Calculated properties

crystal, space group, system, functional, result
D022 VPd3, -, (001) plane strained biaxially by +2%, AM05+SOC, "near-Fermi-level density of states (DOS, window half-width ≈ 0.2 eV) 0.892 states/eV per atom; maximum local spin moment 0.505 Bohr magnetons; maximum absolute m_orb over all atomic sites 0.009 Bohr magnetons"
Sn3Te4, "R-3m, #166", -, N12, "near-Fermi-level density of states (DOS, window half-width ≈ 0.2 eV) 0.582 states/eV per atom"
Ag3Te2, "P-3m1, #164", -, DFT-LDA, "near-Fermi-level density of states (DOS, window half-width ≈ 0.2 eV) 0.424 states/eV per atom"
TiNb4CN4, "P3m1, #156", -, hybrid DFT (HSE06), "near-Fermi-level density of states (DOS, window half-width ≈ 0.2 eV) 0.378 states/eV per atom"
Ti3Cu, Pm-3n, on the lattice of Ti3Au, N12, "near-Fermi-level density of states (DOS, window half-width ≈ 0.2 eV) 1.470 states/eV per atom"
Zr2Cu3, "P4/nmm, #129", -, HSE12s, "near-Fermi-level density of states (DOS, window half-width ≈ 0.2 eV) 0.441 states/eV per atom"
ZnSbTe, Pmn21, -, DFT (r2SCAN), "near-Fermi-level density of states (DOS, window half-width ≈ 0.2 eV) 0.395 states/eV per atom; Drude plasma energy ħω_p averaged over directions 4.239 eV; bulk resistivity × MFP, directional mean 19.36 10⁻¹⁶ Ω m²"
HfAuCuIn, "F-43m, #216", -, DFT (PBEsol), "near-Fermi-level density of states (DOS, window half-width ≈ 0.2 eV) 0.330 states/eV per atom; mean Fermi speed 7.169 10⁵ m/s; polycrystalline shear modulus in the Voigt-Reuss-Hill approximation 35.68 GPa; isotropic Young's modulus in the Voigt–Reuss–Hill (VRH) scheme 98.82 GPa; stiffness matrix element C11 161.5 GPa; stiffness matrix element C12 133.3 GPa"
Ru2Al3, "I4/mmm, #139", shear strain of +2.25% between the [100] and [001] directions, vdW-DF-C09, "near-Fermi-level density of states (DOS, window half-width ≈ 0.2 eV) 0.285 states/eV per atom; total energy per atom referenced to zero strain 2.594 meV atom⁻¹; shear stress 2.662 GPa"
Hf2TiS2Se4, "P3m1, #156", (0001) plane strained biaxially by -3%, rev-vdW-DF2, "near-Fermi-level density of states (DOS, window half-width ≈ 0.2 eV) 0.176 states/eV per atom"
L12 TiIr3, "Pm-3m, #221", "+2% (001) biaxial strain, out-of-plane dimension fixed", hybrid DFT (HSE06), "near-Fermi-level density of states (DOS, window half-width ≈ 0.2 eV) 0.518 states/eV per atom; mean Fermi speed 5.444 10⁵ m/s; total energy per atom referenced to zero strain 25.37 meV atom⁻¹; average in-plane stress (σxx + σyy)/2 (tensile > 0) 13.73 GPa"
LaCoNiP2, "I-4m2, #119", "+2% (001) biaxial strain, out-of-plane dimension fixed", DFT-LDA, "near-Fermi-level density of states (DOS, window half-width ≈ 0.2 eV) 1.057 states/eV per atom; spin polarisation in the vicinity of the Fermi level -14.59 %; maximum local spin moment 0.374 Bohr magnetons"